Relaxed structures from a DFT study of these cases:
- cleavage on the (0001) plane of Y (P63/mmc)
- the (0001) surface of Y (P63/mmc); cut between atomic planes 2.85 Å apart

They can include metastable forms, forms that only their symmetry keeps from distorting, and reference structures, such as a clean host or a free molecule. Many lattices were held, and may come from another functional. Learned potentials proposed many of the starting structures, and made any amorphous part.

The crystal (Y), relaxed in r2SCAN with the lattice free:
{"group": "P6_3/mmc", "cell": {"a": 3.686, "c": 5.694}, "sites": [["Y", "2c", "1/3", "2/3", 0.25]]}

A slab (6 Y atoms), relaxed in r2SCAN with the first 2 atoms held:
6
Lattice="3.6857 0 0 1.8428 3.1919 0 0 0 26.7" pbc="T T F"
Y 3.686 2.128 11.944
Y 1.843 1.064 14.792
Y 3.68 2.144 6.3
Y 1.827 1.08 9.09
Y 3.682 2.122 17.646
Y 1.848 1.061 20.437

The crystal (Y), relaxed in PBEsol with the lattice free:
{"group": "P6_3/mmc", "cell": {"a": 3.597, "c": 5.576}, "sites": [["Y", "2c", "1/3", "2/3", 0.25]]}

The crystal (Y), relaxed in RPBE with the lattice free:
{"group": "P6_3/mmc", "cell": {"a": 3.699, "c": 5.742}, "sites": [["Y", "2c", "1/3", "2/3", 0.25]]}
